Calculated properties

r2SCAN with HSE06 band edges gives Se on S's site in Bi3In4S10 in P-1 (site 2i at 0.37 0.52 0.9, in the growth that favours it most) an energy of defect formation with the Fermi level at the gap centre of -0.01 eV.
r2SCAN with HSE06 band edges gives a H_i center in Sr3GaN3 in P63/m, no. 176 (growth conditions giving the lowest defect formation energy) an energy of defect formation with the Fermi level at the gap centre of -0.24 eV.